DFT results

Formula; Symmetry; System; Method; Result
inverse Heusler Fe2CoGe; -; -; r2SCAN; "ρ 8.76 g/cm3; decomposition energy (negative if stable) 47 meV/atom; cohesive energy (E_coh) 4.58 eV per atom; D(E_F) 0.67 per eV per atom"
Mn2MoO5; I41/amd; -; r²SCAN+U; "ρ 4.18 g/cm3; decomposition energy (negative if stable) 111 meV/atom"
tetragonal CaAgBi2; P4/nmm; spin polarization neglected; r2SCAN; "ρ 8.59 g/cm3; cohesive energy (E_coh) 2.81 eV per atom; D(E_F) 0.46 per eV per atom"
rhombohedral Sr2Gd2O5; R3m; -; r2SCAN; "ρ 6.51 g/cm3; decomposition energy (negative if stable) 136 meV/atom; cohesive energy (E_coh) 6.13 eV per atom"
monoclinic Cr2TiN2; C2/m; -; r2SCAN; "ρ 5.78 g/cm3; cohesive energy (E_coh) 5.28 eV per atom; D(E_F) 0.303 per eV per atom"
orthorhombic Y2GaP3; Imm2; -; r²SCAN+rVV10; "ρ 4.28 g/cm3; decomposition energy (negative if stable) 33 meV/atom; cohesive energy (E_coh) 5.12 eV per atom; D(E_F) 0.06 per eV per atom"
orthorhombic TmCrGe; Pnma; -; r2SCAN; "ρ 8.31 g/cm3; decomposition energy (negative if stable) 1 meV/atom; D(E_F) 0.16 per eV per atom"
rhombohedral WRe2CN; R3m; -; r2SCAN; "ρ 17.61 g/cm3; cohesive energy (E_coh) 7.17 eV per atom; D(E_F) 0.319 per eV per atom"
GaSnTaS5; P4/nmm; -; r²SCAN+rVV10; "ρ 4.40 g/cm3; decomposition energy (negative if stable) 347 meV/atom; cohesive energy (E_coh) 4.31 eV per atom; D(E_F) 0.22 per eV per atom"
MgTaSbO6; Cmmm; -; r²SCAN+rVV10; "ρ 6.95 g/cm3; decomposition energy (negative if stable) 2 meV/atom; cohesive energy (E_coh) 5.94 eV per atom"
monoclinic Ba2NiPdO4; P2_1/m; -; r2SCAN; "ρ 5.99 g/cm3; decomposition energy (negative if stable) 19 meV/atom; cohesive energy (E_coh) 4.94 eV per atom"
cubic Au2Ga3Al; Pn-3m; -; r2SCAN; "ρ 9.44 g/cm3; decomposition energy (negative if stable) 11 meV/atom; cohesive energy (E_coh) 3.42 eV per atom; D(E_F) 0.29 per eV per atom"
orthorhombic Ti2NbO5; Pmn2_1; spin polarization neglected; r²SCAN+U; "ρ 5.11 g/cm3; D(E_F) 0.348 per eV per atom"
triclinic BaHg2(AsO4)2; P-1; -; r2SCAN; "ρ 6.32 g/cm3; decomposition energy (negative if stable) 12 meV/atom; cohesive energy (E_coh) 3.88 eV per atom"
orthorhombic Ca7La2TbYO9; Cmmm; -; r²SCAN0; "ρ 4.95 g/cm3; decomposition energy (negative if stable) 59 meV/atom"
trigonal Nb8C; P-3m1; -; r2SCAN; "ρ 8.20 g/cm3; decomposition energy (negative if stable) 214 meV/atom; cohesive energy (E_coh) 6.55 eV per atom; D(E_F) 1.01 per eV per atom"
tetragonal RbLi(NO3)2; P-4m2; -; r2SCAN; "ρ 1.61 g/cm3; decomposition energy (negative if stable) 72 meV/atom; cohesive energy (E_coh) 3.86 eV per atom"
CaCr6Sn; Pmma; -; r2SCAN; "ρ 5.73 g/cm3; decomposition energy (negative if stable) 50 meV/atom; cohesive energy (E_coh) 3.42 eV per atom; D(E_F) 0.13 per eV per atom"
hexagonal Cr2CAs; P6_3/mmc; -; PBEsol; "ρ 7.27 g/cm3; decomposition energy (negative if stable) 63 meV/atom; D(E_F) 0.92 per eV per atom"
orthorhombic Y2Ge3N4; Pma2; -; r2SCAN; "ρ 5.56 g/cm3; decomposition energy (negative if stable) 168 meV/atom; cohesive energy (E_coh) 5.10 eV per atom"
SrMoFe; P4/nmm; -; r2SCAN; "ρ 4.75 g/cm3; decomposition energy (negative if stable) 93 meV/atom; cohesive energy (E_coh) 3.94 eV per atom; D(E_F) 0.62 per eV per atom"
orthorhombic V2Cr4Ga3N3; Cmcm; -; r2SCAN; "ρ 6.66 g/cm3; decomposition energy (negative if stable) 60 meV/atom; cohesive energy (E_coh) 4.45 eV per atom; D(E_F) 0.41 per eV per atom"
monoclinic Ru2WO7; P2_1; -; r²SCAN+rVV10; "ρ 7.52 g/cm3; decomposition energy (negative if stable) 32 meV/atom; cohesive energy (E_coh) 5.82 eV per atom; D(E_F) 0.24 per eV per atom"
triclinic Nb2VSe9; P-1; -; r²SCAN+rVV10; "ρ 6.18 g/cm3; decomposition energy (negative if stable) 37 meV/atom; cohesive energy (E_coh) 4.28 eV per atom; D(E_F) 0.17 per eV per atom"